{"formula": "CdTe, doped with 10^17.2 cm⁻³ P, grown at 1000 °C with anion share 0.1", "xc": "r²SCAN", "log10 of the free hole concentration p in cm⁻³": 17.49, "EA − EV [eV]": 0.0498, "chemical-potential supersaturation [eV]": -1.21}